Simulation summary

r²SCAN + one-dimensional multiphonon theory with HSE06 coupling predicts that the Ge_Ga–N_i pair in GaN (gallium nitride) (M_tot = 2 μ_B at q = +2, M_tot = 1 μ_B at q = +1) (remark: the pair isn't bound at some charges; the carrier changes its orbital on the way; from an extrapolated curve; other routes probably dominate; such values missed their lab check badly, and real capture can be far faster) has a direct multiphonon capture cross-section at 300 K (electron capture at charge +2) of 2.1e-17 cm².

DD-r²SCAN + one-dimensional multiphonon theory with HSE06 coupling predicts that the Co_Si defect in 3C-silicon carbide (space group F-43m, no. 216) (net spin moment: 1 μB for charge 0, 2 μB for charge -1, metastable defect configuration for charge -1) (remark: from an extrapolated curve; other routes probably dominate; such values missed their lab check badly, and real capture can be far faster) has a direct multiphonon capture cross-section at 300 K (hole capture at charge -1) of 2.1e-20 cm².

r²SCAN + one-dimensional multiphonon theory with HSE06 coupling gives the Si_Hf–W_Hf pair in baddeleyite-type hafnium oxide (net spin moment: 2 μB for charge -2, 1 μB for charge -3, metastable defect configuration for charge -2) (remark: the pair isn't bound at some charges; one charge would lose its carrier to a band; such values missed their lab check badly, and real capture can be far faster) a direct multiphonon capture cross-section at 300 K (electron capture at charge -2) of 8.2e-21 cm².

HISS + one-dimensional multiphonon theory with HSE06 coupling gives Mg on Ti's site in anatase TiO2 (space group I41/amd) (net spin 1 μB at charge -1 and 0 μB at charge -2) (remark: one charge is never the lowest (negative U); the carrier changes its orbital on the way; the host also self-traps holes; from an extrapolated curve; near or past the s-wave limit, so it only shows fast capture; such values missed their lab check badly, and real capture can be far faster) a direct multiphonon capture cross-section at 300 K (hole capture at charge -2) of 9.7e-14 cm².